Computed values

With r²SCAN, we obtain for triclinic V4Ba7KO16TeI (11-1) (P1) (remark: may be polar) a γ_surf of 0.51 J m⁻².

With r²SCAN, we obtain for orthorhombic PtNi2Ti (010) (Cmcm) (nonmagnetic calculation) a γ_surf of 2.41 J m⁻².

Calculations on monoclinic Cr3MgN4 (011) (P21/m) with r²SCAN yield a γ_surf of 1.63 J m⁻².

Calculations on monoclinic Sc3C2 (30-1) (C2/m) with r²SCAN yield a γ_surf of 1.24 J m⁻².

Calculations on orthorhombic Au4SmSi2 (151) (Cmmm) with r²SCAN yield a γ_surf of 1.02 J m⁻².

With r²SCAN, we obtain for the (110) surface of LiAgCu2I4 (I-42m) a γ_surf of 0.13 J m⁻².

Calculations on monoclinic V2TiO7 (021) (C2) with r²SCAN (remark: perhaps lowered by a distortion) yield a γ_surf of 0.73 J m⁻².

Calculations on monoclinic ordered Mg0.5Cd0.5Te0.75Se0.25 (11-1) (C2) with r2SCAN+rVV10 yield a γ_surf of 0.44 J m⁻².

Calculations on the (100) surface of CuGeO3 (C2/m) (another cut) with r2SCAN+U yield a γ_surf of 0.20 J m⁻².

With r²SCAN, we obtain for the (111) surface of Sc4Ir5Ga (P4/mmm) a γ_surf of 1.95 J m⁻².

With r2SCAN+rVV10, we obtain for orthorhombic Mg6Sb2Te3 (110) (Imm2) a γ_surf of 0.55 J m⁻².

With r2SCAN+rVV10, we obtain for the (100) surface of TaNbO5 (Cm) a γ_surf of 0.99 J m⁻².